Calculated properties

Li₂ScInCl₆ (R3̄) was studied in r²SCAN+rVV10, where its E_hull equals 24 meV atom⁻¹, its atomisation energy per atom equals 3.83 eV/atom and its crystallographic density Dx equals 2.49 g cm⁻³.
Within r²SCAN+U, BaCuCrF₇ (Cc) is found to have an average partial charge on barium by Bader partitioning of 1.77 e, an average partial charge on copper by Bader partitioning of 1.44 e, an average partial charge on chromium by Bader partitioning of 2.06 e and an average partial charge on fluorine by Bader partitioning of -0.75 e.
ordered AgGa₀.₅Al₀.₅ (C2/c) was studied in DFT (r2SCAN), where its 400–700 nm absorption cross section per volume of a sphere in water in the small-particle limit equals 8.7 μm²/μm³ and its 700–1350 nm absorption cross section per volume of a sphere in water in the small-particle limit equals 3.0 μm²/μm³.
Within DFT (r2SCAN), La2ScPt4Si3 (P-4m2) is found to have a Pt 5d PDOS per atom integrated over occupied states of 8.9, an occupied Pt 5d band centre relative to EF of -4.09 eV, a Si 3p PDOS per atom integrated over occupied states of 2.9 and an occupied Si 3p band centre relative to EF of -3.71 eV.